tetragonal Ag₂Si₂Sr (I4/mmm, #139) (at 2 gigapascals) was studied in PBE, where its density of states within about 0.2 eV of the Fermi level equals 0.291 states/eV per atom. Ag5CuSn2 (Pm) (-1.5% uniaxial strain along [001], other dimensions held) was studied in LDA, where its density of states within about 0.2 eV of the Fermi level equals 0.262 states/eV per atom, its energy relative to the unstrained cell equals 1.968 meV/atom and its uniaxial stress, positive in tension equals -2.331 GPa. trigonal GeSi₂Sn (P3m1, #156) (+1% uniaxial strain parallel to [0001]) was studied in LDA, where its density of states within about 0.2 eV of the Fermi level equals 0.109 states/eV per atom, its energy relative to the unstrained cell equals 1.011 meV/atom and its uniaxial stress, positive in tension equals 1.405 GPa. Within PBE, rhombohedral CSiTi₂ (R-3m, #166) is found to have a density of states within about 0.2 eV of the Fermi level of 0.489 states/eV per atom and a mean Fermi velocity of 3.963 10⁵ m/s. Within PBE, orthorhombic TaTi (Cmmm, #65) (fixed TiW cell) is found to have a density of states within about 0.2 eV of the Fermi level of 1.598 states/eV per atom and a mean Fermi velocity of 3.899 10⁵ m/s. monoclinic Mo₂NbW (P2/m, #10) was studied in TPSS, where its density of states within about 0.2 eV of the Fermi level equals 0.447 states/eV per atom and its mean Fermi velocity equals 7.417 10⁵ m/s. Within optB88-vdW, Ag is found to have a density of states within about 0.2 eV of the Fermi level of 0.267 states/eV per atom, a mean Fermi velocity of 14.37 10⁵ m/s, a shear modulus (Hill average) of 29.72 GPa, a Young's modulus (Hill average) of 81.41 GPa, an elastic constant C11 of 122.1 GPa and an elastic constant C12 of 94.75 GPa. Measurements on it find a shear modulus of 30.3 GPa (fcc), a Young's modulus of 80 GPa (fcc), a C11 of 124 GPa (A1, single crystal, 298 K, adiabatic) and a C12 of 89.4 GPa (single crystal). Within optB86b-vdW, orthorhombic B₄Mn₃W₃ (Amm2, #38) (+2% uniaxial strain parallel to [001]) is found to have a density of states within about 0.2 eV of the Fermi level of 0.569 states/eV per atom, a spin polarisation near the Fermi level of 16.62 % and a largest spin moment on one atom of 1.941 μB. Within PBEsol, orthorhombic C₂N₂Nb₃Ta (Pmm2, #25) (-2.25% biaxial strain parallel to (100), zero out-of-plane strain) (remark: doubtful: the k-mesh, or the interpolation on it, may be too coarse) is found to have a density of states within about 0.2 eV of the Fermi level of 0.429 states/eV per atom. cubic C₃NTi₄ (Pm-3m, #221) was studied in PBE, where its density of states within about 0.2 eV of the Fermi level equals 0.222 states/eV per atom. rhombohedral AsGaInN (R3m, #160) (biaxially strained by -1.2% in the (0001) plane) was studied in PBEsol, where its density of states within about 0.2 eV of the Fermi level equals 0.321 states/eV per atom. tetragonal Bi₂O₆RuV (P4/mmm, #123) (at 12 gigapascals) was studied in PBEsol+U+D3(BJ) (remark: doubtful), where its density of states within about 0.2 eV of the Fermi level equals 0.412 states/eV per atom, its spin polarisation near the Fermi level equals 62.83 % and its largest spin moment on one atom equals 1.206 μB. monoclinic Al₅Mg₂ (C2/m, #12) (fixed In₂Al₅ cell) was studied in LDA, where its density of states within about 0.2 eV of the Fermi level equals 0.433 states/eV per atom. Within r2SCAN+D3(BJ)-ATM+SOC, rhombohedral AuCuTe₂ (R-3m, #166) (fixed CuSbTe₂ cell) is found to have a density of states within about 0.2 eV of the Fermi level of 0.547 states/eV per atom and a mean Fermi velocity of 7.443 10⁵ m/s. Within GFN1-xTB (tight binding), rhombohedral C₅Si₄W (R3m, #160) is found to have a density of states within about 0.2 eV of the Fermi level of 0.191 states/eV per atom. monoclinic Ge₂HfSi₂Ti₃ (Pm, #6) (+1% uniaxial strain parallel to [100]) was studied in PBEsol, where its density of states within about 0.2 eV of the Fermi level equals 0.288 states/eV per atom, its energy relative to the unstrained cell equals 1.021 meV/atom and its uniaxial stress, positive in tension equals 2.450 GPa.